Relaxed structures from a DFT study of these cases:
- an O vacancy with added F near the interface of amorphous SiO2 on β-Ga2O3(-201)
- an O vacancy near the interface of amorphous SiO2 on β-Ga2O3(-201)

They can include metastable forms and reference structures, such as a clean host or a free molecule. Learned potentials proposed many of the starting structures, and made any amorphous part.

A periodic cell (FGa60O155Si33, charge -1), relaxed in r2SCAN:
249
Lattice="10.5862 0 0 0.3246 10.5813 0 0 0 27.0751" pbc="T T T"
Ga 4.099 6.853 0.314
Ga 7.994 0.602 0.387
Ga 10.262 2.898 0.656
Ga 1.763 4.769 0.699
O 9.785 1.113 0.841
O 3.517 5.173 0.831
O 5.826 7.187 0.903
O 8.046 9.401 0.894
O 1.43 3.03 1.113
O 8.97 6.557 1.062
O 2.069 0.331 1.226
Ga 6.375 8.851 1.348
O 10.767 8.891 1.267
O 6.932 1.653 1.407
O 3.03 8.012 1.383
O 4.113 2.383 1.474
O 6.291 4.483 1.453
O 5.129 10.12 1.526
O 9.06 3.88 1.562
O 0.828 5.994 1.676
Ga 4.558 4.093 2.218
Ga 0.156 0.078 2.287
Ga 7.438 3.247 2.311
Ga 6.582 6.11 2.329
Ga 9.037 8.456 2.269
Ga 5.312 1.218 2.351
Ga 2.475 2.098 2.411
Ga 1.479 7.551 2.443
Ga 3.529 9.61 2.437
Ga 9.688 5.471 2.551
O 7.208 7.997 2.978
O 0.791 1.529 3.308
O 1.711 9.316 3.331
O 9.524 10.054 3.252
O 2.976 3.687 3.391
O 7.948 5.312 3.446
O 5.075 5.682 3.38
O 10.047 7.289 3.418
O 3.489 0.748 3.462
O 5.776 2.878 3.454
O 6.372 0.087 3.621
O 8.538 2.271 3.63
O 0.141 4.373 3.708
O 4.555 8.528 3.668
O 2.331 6.53 3.78
Ga 8.036 0.602 4.169
Ga 10.226 2.684 4.199
Ga 1.844 4.82 4.244
Ga 4.052 6.871 4.282
Ga 6.208 9.037 4.277
Ga 1.533 9.423 5.235
Ga 3.406 0.932 5.314
Ga 5.575 3.091 5.267
Ga 7.755 5.239 5.299
Ga 9.921 7.33 5.294
O 7.275 3.554 5.833
O 1.022 7.767 5.841
O 3.215 9.828 5.832
O 5.093 1.408 5.857
O 9.457 5.647 5.864
O 0.03 0.043 5.975
O 7.879 0.72 6.032
O 6.557 6.437 6
O 8.702 8.523 5.968
O 2.242 2.147 6.057
O 10.083 2.817 6.055
O 4.413 4.275 6.055
O 1.656 4.923 6.094
O 3.833 7.039 6.114
O 6.006 9.17 6.087
Ga 9.374 10.042 7.033
Ga 6.087 0.36 7.121
Ga 0.68 1.56 7.064
Ga 8.286 2.466 7.054
Ga 2.872 3.68 7.107
Ga 10.488 4.557 7.11
Ga 5.035 5.801 7.11
Ga 2.057 6.679 7.098
Ga 7.183 7.934 7.117
Ga 4.214 8.798 7.14
O 9.492 1.214 8.044
O 6.765 1.884 8.138
O 1.091 3.314 8.136
O 8.934 3.956 8.133
O 3.246 5.417 8.104
O 0.509 6.098 8.124
O 5.437 7.55 8.103
O 2.654 8.211 8.114
O 7.611 9.69 8.074
O 4.829 10.366 8.083
O 10.397 8.953 8.237
O 1.679 0.474 8.284
O 3.911 2.619 8.338
O 6.1 4.709 8.272
O 8.249 6.81 8.257
Ga 3.35 0.957 8.927
Ga 5.588 3.065 8.947
Ga 7.766 5.153 8.907
Ga 9.913 7.294 8.863
Ga 1.485 9.396 8.897
Ga 9.342 1.357 9.882
Ga 0.944 3.422 10.02
Ga 3.096 5.53 9.965
Ga 5.295 7.637 9.998
Ga 7.414 9.844 9.968
O 4.806 5.92 10.4
O 7.021 8.106 10.369
O 9.136 10.273 10.412
O 0.418 1.758 10.543
O 2.626 3.869 10.587
O 5.872 0.389 10.698
O 3.097 1.134 10.732
O 9.793 7.35 10.712
O 4.175 8.894 10.667
O 1.279 9.432 10.726
O 5.582 3.227 10.795
O 10.368 4.621 10.847
O 7.636 5.215 10.753
O 2.015 6.782 10.764
O 8.345 2.397 11.091
Ga 0.466 6.203 11.684
Ga 7.95 7.144 11.71
Ga 10.137 9.195 11.693
Ga 5.743 4.902 11.77
Ga 2.689 8.361 11.767
Ga 4.606 10.487 11.809
Ga 1.456 0.679 11.883
Ga 6.377 1.831 11.919
Ga 8.779 4.161 11.885
Ga 3.512 2.809 12.006
O 6.279 6.54 12.442
O 8.588 8.686 12.609
O 10.372 0.195 12.668
O 4.703 1.555 12.733
O 2.955 10.01 12.671
Ga 9.093 1.46 12.79
O 4.183 4.42 12.821
O 0.698 7.855 12.848
O 1.905 2.3 12.901
O 8.97 5.897 12.914
O 1.407 5.151 12.982
O 3.696 7.288 13
O 7.449 0.855 13.066
O 6.93 3.72 13.134
F 5.681 9.299 13.093
O 9.679 3.135 13.265
Ga 3.077 5.703 13.548
Ga 0.822 3.536 13.709
Ga 5.489 7.538 13.786
Ga 7.769 9.654 14.182
Si 8.453 6.365 14.457
Si 0.544 7.844 14.481
O 7.242 7.389 14.577
Si 7.021 3.752 14.792
O 1.666 6.807 15.043
O 9.767 7.158 15.046
O 0.897 9.326 14.992
O 8.04 4.964 15.191
O 7.572 2.369 15.44
O 0.79 4.143 15.442
O 4.679 7.4 15.407
O 5.554 4 15.504
O 9.397 0.443 15.715
O 3.18 5.136 15.683
Si 1.541 5.454 15.954
Si 0.583 10.415 16.143
O 1.304 1.068 16.365
Si 8.106 1.185 16.394
Si 4.241 4.098 16.423
O 3.328 2.77 16.504
Si 4.806 8.11 16.799
O 3.886 9.463 16.948
O 6.869 0.389 17.096
O 6.346 8.504 17.18
Si 2.202 1.991 17.367
O 0.965 5.914 17.374
O 0.577 9.518 17.482
O 8.892 1.795 17.678
O 4.559 4.605 17.941
O 4.223 7.172 18.015
Si 6.749 9.768 18.092
O 8.029 4.181 18.203
O 1.311 2.948 18.341
O 3.079 1.105 18.384
Si 3.829 10.143 18.426
O 9.167 6.43 18.713
Si 8.416 2.755 18.848
Si 4.888 5.95 18.816
Si 0.202 6.262 18.759
O 6.485 6.216 18.856
Si 1.025 9.189 18.991
O 5.377 10.083 18.965
Si 7.897 5.507 19.118
O 7.995 9.434 19.089
O 0.793 7.633 19.33
O 2.597 9.46 19.256
O 7.069 2.209 19.583
Si 0.612 3.442 19.727
O 9.691 2.862 19.843
O 0.56 5.055 19.755
O 10.56 10.071 19.874
O 4.312 5.903 20.334
Si 9.013 9.771 20.302
O 7.903 5.017 20.664
O 8.125 0.451 21.121
Si 6.973 1.566 21.071
O 1.379 3.045 21.076
O 5.527 0.896 21.341
O 9.113 8.54 21.355
O 3.346 10.297 21.753
Si 4.398 5.593 21.935
Si 7.312 4.369 22.029
O 7.366 2.75 22.098
Si 4.157 0.842 22.192
O 3.553 2.319 22.164
O 5.74 4.72 22.178
Si 2.336 3.346 22.336
O 3.028 4.807 22.335
O 0.905 8.794 22.564
Si 9.843 8.664 22.799
Si 2.181 9.792 22.831
O 4.521 6.881 22.919
O 8.277 4.938 23.186
O 1.195 0.6 23.295
O 9.303 10.029 23.508
O 9.335 7.364 23.625
O 4.536 0.56 23.739
O 1.488 3.107 23.726
O 3.074 9.203 24.038
Si 8.274 6.233 24.154
O 6.735 6.651 24.262
Si 0.947 1.73 24.401
Si 5.226 7.199 24.378
O 5.547 8.784 24.619
Si 4.414 9.906 24.661
O 9.956 1.614 24.767
Si 9.014 0.262 24.905
O 8.708 5.799 25.63
O 4.282 6.713 25.581
O 7.691 0.747 25.662
O 1.714 1.422 25.807
O 9.922 9.702 25.918
O 4.097 10.442 26.154
O 0.232 7.232 26.303
O 1.8 9.378 26.323
Si 2.27 0.16 26.678
O 10.715 4.636 26.709
Si 0.372 8.78 26.696
Si 9.793 6.042 26.781

A periodic cell (FGa60O155Si33, charge -1), relaxed in r2SCAN:
249
Lattice="10.5862 0 0 0.3246 10.5813 0 0 0 27.0751" pbc="T T T"
Ga 4.089 6.863 0.322
Ga 7.983 0.624 0.372
Ga 10.257 2.921 0.662
Ga 1.755 4.79 0.711
O 9.774 1.137 0.831
O 3.505 5.193 0.859
O 5.817 7.215 0.895
O 8.036 9.428 0.896
O 1.424 3.05 1.121
O 8.956 6.577 1.065
O 2.053 0.353 1.21
Ga 6.363 8.879 1.339
O 10.757 8.908 1.266
O 6.927 1.684 1.391
O 6.288 4.513 1.444
O 3.017 8.036 1.372
O 4.106 2.414 1.469
O 5.117 10.152 1.507
O 9.057 3.907 1.565
O 0.814 6.021 1.675
Ga 4.556 4.12 2.22
Ga 0.147 0.107 2.282
Ga 5.307 1.248 2.336
Ga 7.432 3.275 2.302
Ga 6.581 6.139 2.319
Ga 9.024 8.487 2.271
Ga 2.47 2.127 2.412
Ga 1.466 7.58 2.44
Ga 3.516 9.641 2.42
Ga 9.68 5.501 2.558
O 7.198 8.027 2.972
O 0.779 1.557 3.31
O 1.699 9.35 3.322
O 9.516 10.084 3.252
O 3.479 0.777 3.447
O 5.774 2.913 3.441
O 2.974 3.709 3.402
O 7.941 5.347 3.445
O 5.075 5.713 3.375
O 10.034 7.32 3.417
O 6.365 0.119 3.604
O 8.53 2.302 3.628
O 4.546 8.561 3.649
O 0.136 4.402 3.713
O 2.325 6.557 3.771
Ga 8.024 0.635 4.167
Ga 10.216 2.714 4.205
Ga 1.84 4.849 4.244
Ga 4.047 6.903 4.269
Ga 6.196 9.072 4.264
Ga 1.517 9.473 5.227
Ga 3.396 0.982 5.299
Ga 5.567 3.144 5.254
Ga 7.744 5.287 5.296
Ga 9.908 7.372 5.293
O 5.085 1.459 5.827
O 7.265 3.604 5.825
O 1.009 7.813 5.823
O 3.202 9.878 5.807
O 9.446 5.689 5.863
O 0.013 0.091 5.977
O 7.868 0.766 6.03
O 4.409 4.333 6.04
O 6.553 6.484 6.003
O 8.695 8.566 5.976
O 2.232 2.193 6.053
O 10.064 2.862 6.066
O 1.649 4.969 6.095
O 3.831 7.087 6.096
O 6.005 9.216 6.069
Ga 9.36 10.089 7.035
Ga 6.084 0.425 7.1
Ga 0.665 1.609 7.063
Ga 8.269 2.529 7.061
Ga 2.872 3.735 7.093
Ga 10.468 4.608 7.122
Ga 5.03 5.856 7.107
Ga 2.044 6.726 7.08
Ga 7.169 7.986 7.119
Ga 4.206 8.848 7.111
O 4.818 10.434 8.021
O 9.466 1.264 8.063
O 6.745 1.964 8.111
O 1.081 3.36 8.133
O 3.256 5.479 8.092
O 0.486 6.156 8.107
O 5.428 7.616 8.096
O 2.63 8.266 8.059
O 7.598 9.746 8.073
O 8.905 4.019 8.15
O 1.656 0.52 8.277
O 3.911 2.682 8.312
O 6.074 4.776 8.303
O 8.227 6.867 8.276
O 10.377 9.009 8.253
Ga 3.342 1.012 8.868
Ga 7.736 5.219 8.937
Ga 9.897 7.348 8.867
Ga 1.485 9.433 8.888
Ga 5.572 3.117 8.975
Ga 9.314 1.376 9.898
Ga 3.114 5.632 9.944
Ga 0.957 3.471 10.011
Ga 5.251 7.795 9.99
Ga 7.372 9.924 9.957
O 6.995 8.179 10.402
O 4.048 9.083 10.423
O 5.892 0.629 10.535
O 4.804 6.082 10.467
O 9.095 10.311 10.477
O 0.376 1.822 10.559
O 2.63 3.974 10.571
O 1.948 6.86 10.631
O 3.068 1.286 10.654
O 9.744 7.384 10.726
O 1.223 9.48 10.712
O 5.55 3.389 10.82
O 10.329 4.648 10.797
O 7.61 5.288 10.807
O 8.295 2.402 11.149
Ga 4.22 0.077 11.648
Ga 0.469 6.232 11.613
Ga 7.943 7.145 11.734
Ga 2.687 8.491 11.668
Ga 10.139 9.207 11.724
Ga 5.716 5.079 11.843
Ga 1.429 0.786 11.878
Ga 6.377 1.961 11.903
Ga 8.792 4.179 11.898
Ga 3.537 2.943 11.98
F 5.758 9.467 12.409
O 2.952 10.145 12.584
O 10.369 0.21 12.703
O 4.705 1.651 12.679
O 6.37 6.621 12.68
O 8.591 8.678 12.667
Ga 9.079 1.452 12.817
O 3.658 7.476 12.821
O 0.677 7.838 12.835
O 1.938 2.378 12.855
O 4.175 4.547 12.87
O 1.406 5.199 12.892
O 8.996 5.831 12.952
O 7.417 0.797 13.075
O 9.727 3.109 13.231
O 6.923 3.615 13.182
Ga 3.064 5.935 13.375
Ga 0.862 3.599 13.67
Ga 7.28 9.666 13.661
Ga 6.074 7.671 14.239
Si 0.679 7.705 14.46
Si 8.675 6.058 14.592
Si 7.072 3.587 14.839
O 1.907 6.705 14.963
O 0.942 9.186 15.023
O 7.487 6.929 15.121
O 10.024 6.865 15.069
O 8.327 4.569 15.187
O 7.529 2.128 15.411
O 0.941 4.123 15.41
O 4.702 7.295 15.367
O 5.654 3.902 15.625
O 9.28 0.155 15.709
Si 1.692 5.406 15.996
O 3.282 5.075 16.061
Si 0.55 10.294 16.125
O 1.203 1.021 16.273
Si 8.099 1.027 16.426
O 3.408 2.597 16.489
Si 4.324 3.941 16.555
Si 4.738 7.915 16.821
O 6.866 0.178 17.041
O 3.785 9.238 16.993
O 6.263 8.355 17.227
Si 2.177 1.887 17.276
O 0.952 5.959 17.31
O 0.608 9.477 17.509
O 8.901 1.675 17.661
O 4.2 6.917 17.998
O 4.695 4.335 18.108
Si 6.692 9.627 18.103
O 1.335 2.895 18.25
O 8.075 4.087 18.206
O 2.945 0.933 18.315
Si 3.759 10 18.43
Si 0.191 6.208 18.712
O 9.155 6.359 18.691
Si 8.46 2.658 18.839
Si 4.916 5.768 18.866
O 6.498 6.113 18.902
O 5.319 10.012 18.939
Si 0.995 9.114 19.026
Si 7.918 5.412 19.125
O 7.931 9.334 19.12
O 2.571 9.334 19.333
O 0.741 7.564 19.354
O 7.112 2.112 19.565
Si 0.659 3.367 19.655
O 0.565 4.974 19.668
O 9.754 2.744 19.806
O 10.506 9.998 19.877
Si 8.967 9.677 20.32
O 4.318 5.824 20.372
O 7.945 4.915 20.672
O 1.463 3.001 20.994
O 8.077 0.352 21.146
Si 6.962 1.499 21.062
O 5.488 0.875 21.288
O 9.093 8.453 21.374
O 3.326 10.26 21.756
Si 7.327 4.299 22.041
Si 4.409 5.532 21.971
O 7.364 2.678 22.091
Si 4.152 0.788 22.19
O 3.545 2.262 22.24
O 5.759 4.665 22.2
Si 2.331 3.3 22.32
O 3.034 4.754 22.368
O 0.893 8.747 22.572
Si 9.833 8.601 22.812
Si 2.171 9.744 22.839
O 4.525 6.828 22.943
O 8.277 4.872 23.209
O 1.183 0.547 23.311
O 9.277 9.963 23.515
O 9.34 7.298 23.64
O 4.597 0.46 23.708
O 1.412 3.075 23.665
O 3.078 9.153 24.035
Si 8.27 6.176 24.167
O 6.734 6.607 24.266
Si 0.901 1.707 24.376
Si 5.221 7.142 24.408
O 9.909 1.585 24.721
O 5.529 8.722 24.699
Si 4.412 9.86 24.667
Si 8.976 0.233 24.89
O 7.657 0.731 25.646
O 4.269 6.638 25.597
O 8.694 5.764 25.652
O 1.665 1.441 25.796
O 9.894 9.706 25.93
O 4.065 10.468 26.126
O 10.797 7.241 26.301
O 1.776 9.394 26.308
Si 2.241 0.18 26.66
O 10.716 4.649 26.715
Si 0.354 8.789 26.696
Si 9.781 6.048 26.792

A periodic cell (FGa60O155Si33, charge +1), relaxed in r2SCAN:
249
Lattice="10.5862 0 0 0.3246 10.5813 0 0 0 27.0751" pbc="T T T"
Ga 4.103 6.842 0.303
Ga 8 0.599 0.375
Ga 10.268 2.896 0.639
Ga 1.764 4.769 0.689
O 9.787 1.113 0.848
O 3.517 5.173 0.853
O 5.827 7.179 0.907
O 8.056 9.401 0.902
O 1.428 3.037 1.132
O 8.974 6.542 1.06
O 2.073 0.335 1.23
Ga 6.382 8.844 1.316
O 10.769 8.888 1.273
O 6.951 1.642 1.424
O 3.042 8.004 1.391
O 4.121 2.386 1.483
O 6.301 4.482 1.467
O 5.143 10.117 1.531
O 9.081 3.86 1.591
O 0.844 5.975 1.707
Ga 4.562 4.097 2.217
Ga 0.157 0.084 2.281
Ga 5.323 1.218 2.341
Ga 7.448 3.242 2.309
Ga 6.59 6.113 2.333
Ga 9.04 8.461 2.274
Ga 2.479 2.1 2.409
Ga 1.484 7.553 2.43
Ga 3.53 9.613 2.415
Ga 9.7 5.464 2.54
O 7.206 8.002 2.983
O 0.796 1.525 3.328
O 1.713 9.318 3.336
O 9.531 10.056 3.273
O 2.987 3.681 3.414
O 5.086 5.684 3.397
O 10.046 7.289 3.425
O 3.494 0.748 3.463
O 5.788 2.878 3.463
O 7.961 5.318 3.459
O 6.362 0.11 3.656
O 8.528 2.287 3.677
O 4.534 8.55 3.692
O 10.713 4.392 3.759
O 2.316 6.551 3.81
Ga 8.037 0.606 4.17
Ga 10.231 2.686 4.197
Ga 1.847 4.826 4.23
Ga 4.048 6.878 4.263
Ga 6.199 9.046 4.257
Ga 1.547 9.423 5.221
Ga 3.418 0.939 5.298
Ga 5.597 3.083 5.263
Ga 7.782 5.22 5.294
Ga 9.945 7.317 5.285
O 5.091 1.418 5.898
O 7.279 3.558 5.893
O 9.46 5.657 5.923
O 1.028 7.781 5.883
O 3.213 9.85 5.868
O 0.051 0.036 6.009
O 6.592 6.415 6.031
O 8.735 8.506 6.007
O 7.888 0.712 6.059
O 2.263 2.143 6.086
O 10.092 2.812 6.079
O 4.444 4.265 6.077
O 1.683 4.922 6.104
O 3.857 7.038 6.114
O 6.022 9.166 6.089
Ga 9.398 10.036 7.029
Ga 6.105 0.357 7.115
Ga 0.693 1.562 7.061
Ga 8.304 2.454 7.074
Ga 2.897 3.682 7.095
Ga 10.516 4.543 7.107
Ga 5.062 5.792 7.091
Ga 2.092 6.672 7.084
Ga 7.21 7.92 7.096
Ga 4.242 8.801 7.111
O 9.496 1.211 8.09
O 3.286 5.421 8.12
O 5.46 7.552 8.099
O 2.701 8.199 8.135
O 7.617 9.672 8.09
O 4.862 10.356 8.132
O 6.785 1.865 8.197
O 1.108 3.312 8.158
O 8.964 3.935 8.191
O 0.555 6.073 8.15
O 1.677 0.495 8.316
O 6.097 4.733 8.336
O 8.243 6.825 8.326
O 10.406 8.962 8.275
O 3.919 2.643 8.368
Ga 9.949 7.275 8.817
Ga 3.357 0.974 8.892
Ga 7.785 5.14 8.899
Ga 1.519 9.392 8.853
Ga 5.603 3.068 8.953
Ga 9.339 1.335 9.922
Ga 5.291 7.66 9.944
Ga 7.436 9.81 9.941
Ga 0.952 3.423 10.021
Ga 3.136 5.53 9.963
O 9.144 10.249 10.439
O 4.825 5.975 10.492
O 6.995 8.098 10.454
O 0.393 1.781 10.6
O 2.626 3.891 10.62
O 3.125 1.167 10.723
O 9.839 7.308 10.688
O 4.231 8.906 10.724
O 1.341 9.439 10.702
O 5.604 3.23 10.823
O 7.664 5.187 10.791
O 2.062 6.78 10.789
O 5.988 0.33 10.868
O 10.363 4.574 10.932
O 8.298 2.264 11.29
Ga 8.018 7.016 11.583
Ga 10.243 9.163 11.594
Ga 0.52 6.173 11.684
Ga 5.747 4.912 11.791
Ga 2.716 8.368 11.766
Ga 4.592 10.547 11.756
Ga 1.468 0.702 11.898
Ga 6.414 1.855 11.983
Ga 3.533 2.834 12.013
Ga 8.786 4.119 11.979
O 8.68 8.62 12.488
O 6.401 6.458 12.642
O 10.378 0.152 12.661
O 2.985 10.029 12.669
O 4.738 1.567 12.758
O 4.208 4.433 12.848
O 0.729 7.864 12.828
Ga 9.119 1.397 12.935
O 1.929 2.304 12.92
O 8.985 5.935 12.947
O 1.43 5.151 13.013
O 3.7 7.301 13.049
O 6.962 3.661 13.173
F 5.753 9.355 13.267
O 7.471 0.705 13.389
O 9.685 3.091 13.352
Ga 3.09 5.692 13.611
Ga 0.845 3.533 13.744
Ga 7.647 9.493 13.656
Ga 5.43 7.502 13.793
Si 8.423 6.553 14.412
O 7.36 7.845 14.534
Si 0.566 7.892 14.461
Si 6.971 3.851 14.832
O 0.876 9.388 14.943
O 9.758 7.261 15.027
O 1.654 6.853 15.056
O 7.773 5.254 15.152
O 0.726 4.193 15.448
O 7.655 2.542 15.515
O 5.484 3.965 15.5
O 4.829 7.226 15.455
O 9.229 0.359 15.613
O 3.135 5.154 15.644
Si 1.496 5.493 15.962
Si 0.476 10.439 16.103
O 1.114 1.158 16.288
Si 8.092 1.26 16.398
O 3.208 2.788 16.412
Si 4.162 4.084 16.411
Si 4.84 8.039 16.813
O 6.835 0.352 16.881
O 3.893 9.378 16.852
O 6.371 8.491 17.166
Si 2.087 2.015 17.297
O 0.936 5.948 17.377
O 0.51 9.548 17.436
O 8.901 1.714 17.706
O 4.457 4.571 17.929
O 4.221 7.144 18.024
Si 6.738 9.81 18.02
O 2.989 1.065 18.214
O 8.084 4.135 18.171
O 1.27 2.971 18.321
Si 3.791 10.126 18.306
O 9.119 6.429 18.685
Si 4.851 5.896 18.823
O 6.452 6.115 18.784
Si 10.739 6.279 18.764
O 5.347 10.154 18.834
Si 8.433 2.721 18.867
Si 0.986 9.212 18.951
O 7.99 9.551 19.019
Si 7.881 5.46 19.09
O 2.575 9.445 19.155
O 0.731 7.665 19.303
O 7.06 2.184 19.55
Si 0.601 3.453 19.735
O 0.512 5.065 19.747
O 10.547 10.116 19.834
O 9.697 2.828 19.86
O 4.292 5.878 20.335
Si 9.001 9.809 20.275
O 7.875 4.977 20.631
O 8.105 0.464 21.119
Si 6.935 1.558 21.056
O 1.398 3.061 21.057
O 5.487 0.882 21.284
O 9.1 8.561 21.303
O 3.311 10.293 21.727
Si 4.38 5.591 21.95
Si 7.29 4.36 22.02
O 7.322 2.742 22.077
Si 4.133 0.825 22.171
O 3.541 2.309 22.173
O 5.726 4.726 22.175
Si 2.33 3.342 22.346
O 3.016 4.805 22.352
O 0.883 8.798 22.532
Si 9.822 8.665 22.763
Si 2.161 9.786 22.822
O 4.507 6.887 22.917
O 8.268 4.932 23.16
O 1.183 0.592 23.302
O 9.279 10.017 23.494
O 9.317 7.356 23.575
O 4.548 0.523 23.703
O 1.462 3.102 23.72
O 3.06 9.197 24.026
Si 8.264 6.23 24.126
O 6.726 6.646 24.247
Si 0.919 1.727 24.398
Si 5.216 7.188 24.38
O 5.525 8.768 24.658
Si 4.401 9.899 24.652
O 9.927 1.608 24.755
Si 8.996 0.249 24.89
O 8.711 5.805 25.604
O 4.276 6.676 25.578
O 7.675 0.727 25.66
O 1.672 1.432 25.82
O 9.922 9.698 25.91
O 4.082 10.471 26.135
O 0.236 7.227 26.314
O 1.802 9.377 26.337
Si 2.258 0.171 26.671
O 10.709 4.634 26.714
Si 0.37 8.78 26.693
Si 9.783 6.041 26.763
